Computed values

[r²SCAN] Mg3Rh3Ga2B (space group P-62m): absorption cross section per unit volume of a small sphere in water from 400 to 700 nm = 13 μm²/μm³, absorption cross section per unit volume of a small sphere in water from 700 to 1350 nm = 4.8 μm²/μm³
[r²SCAN+rVV10] C9H5ClCrO3 (space group P2_12_12_1): ΔE_hull = 403 meV atom⁻¹, cohesive energy of the solid = 5.28 eV per atom, mass density = 1.87 g/cm3
[r²SCAN] RhPd2Sn2 (space group Cmc2_1): CIELAB lightness = 77, CIELAB red-green coordinate a* = -1, CIE b* = 4, C* = 4
[r²SCAN] Ba4La2Ti3Nb2O18 (space group R-3m): magnitude of the Nb quadrupole coupling constant = 72.8 MHz, highest Nb NQR frequency = 12.1 MHz
[r²SCAN] Ba4Pt3Zn (space group Pmm2): DOS at the Fermi level (SOC included) = 0.52 per eV per atom
[r²SCAN] Ta4CuGa (space group I422): average volume per atom = 16.3 Å^3/atom
[r²SCAN] Hf2RhGe (space group P2_1/m): mean interband ε″ (800–2500 nm) = 34
[r²SCAN] Ca3Rh2Zn3 (space group Cmcm): width of the hyperbolic region = 0.00 eV, mean interband ε″ (800–2500 nm) = 37